Calculated properties

compound, space group, system, theory, result
ordered YAl2.5Ga0.5N4, No. 123, lattice fixed to that of Y2Sc5GaN8, HSE06+D3(BJ)-ATM, calculated minimum direct band gap 1.846 eV
In2GeSiO7, Cm, -, MACE-MPA-0 (machine-learned potential), minimum optical phonon frequency ω_min at the Γ point (imaginary modes negative) 96.08 1/cm
CaNS3, R-3, -, vdW-DF-cx, mean density of states in a window of roughly ±0.2 eV centred on EF 0.146 states/eV per atom
WSeTe, No. 156, -, optB88-vdW, cell volume per atom 24.3 Å^3/atom
Ga2BaSi2O8, No. 147, -, GGA-PBE, effective mass of electrons 0.46 m_e
GeSi4C4Sn, P3m1, at 4 GPa, GGA-PBE, mean density of states in a window of roughly ±0.2 eV centred on EF 0.188 states/eV per atom
TiSSe, -, nanosheet, DFT-LDA, unit-cell parameter a 3.370 angstrom; mean nearest-neighbour distance 2.421 angstrom; height difference Δz between the highest and lowest atoms 2.966 angstrom
TiSnP2I2, Pm, -, PBE+D3(BJ), calculated density 5.213 g cm⁻³; mean nearest-neighbour distance 2.608 angstrom; unit-cell parameter a 5.973 angstrom; b-axis lattice constant 3.781 angstrom; lattice parameter c 6.807 angstrom; lattice parameter β (conventional cell) 92.07 deg